compound & space group & case & theory & average DOS within approximately ±0.2 eV of the Fermi level [states/eV per atom] & spin polarization near the Fermi level [%] & highest spin moment of any atom [μB] \\
\hline
TiIn & No. 221 & on the lattice of HfIn & DFT (PBE) & 1.228 & 39.60 & 0.624 \\